{"formula": "Sc2AuS", "sg": "Cmcm", "xc": "DFT-PBEsol", "V/N [Å³/atom]": 18.6}
{"formula": "Ti7Bi", "sg": "I4/mmm", "case": "+1.5% biaxial strain in the (110) plane", "xc": "DFT-PBEsol", "V/N [Å³/atom]": 18.0}